Formula	Space group	System	Functional	Remark	Axial ⁶³Cu hyperfine coupling b (A∥ = a + 2b) [MHz]
α-quartz SiO2	P3221	C on O's site next to interstitial Cu, charge +1, spin 1, about C1 symmetry, nucleus: Cu with 1 C at 1.90 Å and 3 O at 2.05 to 2.11 Å, part of the defect, 1.9 Å from the atom with the most spin	DD-PBE0 on HSE06 geometries	transition-metal guests' couplings missed their lab check; the ground state is unsure; the orbital term is left out, and may be large	106